First-principles data

LAK on r2SCAN geometries predicts that an O atom (bonded to 1 In and 2 Ga; to 2 In and 2 Ga without the defect; 2.13 Å from the defect) at an O vacancy holding one H (charge +1; as H on metal; the missing O was bonded to 1 In and 2 Ga; nearest metals Ga at 1.9 Å, In at 2.2 Å, Ga at 2.3 Å, Ga at 3.1 Å and Ga at 3.7 Å) in non-crystalline In-Ga oxide of metal composition In:Ga = 1:2 (remark: such values missed their lab check; a learned potential made the glass) has a ¹⁷O quadrupolar coupling constant C_Q of 6.05 MHz. r²SCAN gives Te on P's site at the In core of the 90° Shockley partial in InP (F-43m) (Burgers vector 1/6⟨112⟩, line along ⟨110⟩, glide plane (111), core structure: glide set, with the double-period reconstruction, one defect per 16.7 Å of line) a dNN(Te) at the dislocation core, q = +1 of 2.90 angstrom, a Löwdin charge on Te at the dislocation core in charge state +1 of 0.03 e, a distance of the lowest-energy site from the dislocation core centre, charge state +1 of 4.1 angstrom and a percentage excess in Voronoi volume, in the pristine core, at its preferred site in charge state +1 of 7.4 %. PBE0-D3(BJ) on r2SCAN+rVV10 geometries predicts that one NH3 molecule in amorphous GeO₂ network (at one cell's bottleneck, in a ring of 9 Ge and 9 O atoms, centred 2.01 Å from the nearest atom of the undisturbed glass, closest contact H to O 2.07 Å) (remark: not checked against measurements; a learned potential made the glass; a lower path may be missing) has an ETS − E_gas for permeation (TS: highest point of the easiest path through the glass, gas: free-gas reference state) of 0.26 eV and a diffusion barrier (highest point on the lowest-barrier path through the glass, relative to the lowest-energy site) of 2.01 eV. LAK ΔSCF on r2SCAN geometries predicts that an O atom (neighbours Ga at 1.84 Å (which has 4 O), Zn at 1.92 Å (4 O), Zn at 2.04 Å (4 O), Zn at 2.39 Å (4 O); 2.91 Å from the defect) at an O vacancy holding one H (charge -1; as H on metal; the missing O was bonded to 1 In, 1 Ga and 1 Zn; nearest metals Ga at 1.5 Å, Zn at 1.9 Å, In at 2.0 Å, Zn at 3.4 Å and Zn at 3.7 Å) in amorphous mixed oxide of indium, gallium and zinc in the atomic proportions 2:1:2 (remark: not checked against measurements; a learned potential made the glass; it may ionize in a larger cell; metals trap two of the electrons, and in HSE06 such forms are almost never as stable as charge +1; without the cell's charged background, about 0.2 eV higher per unit of positive charge) has an O 1s core-level shift (CLS) from the mean O binding energy in the pristine film of 0.48 eV.